Formula	Symmetry	Case	Theory	Remark	Result
(11-20) Sb4Te3 surface	R-3m	8.6 Å film	PBEsol	-	surface energy per unit area 0.45 J/m²
hafnium digermanide	C2/c	point defect Ta_Hf, 1 in 10	optPBE-vdW	doubtful: it includes the strain energy of another functional's geometry	substitutional energy 1.41 eV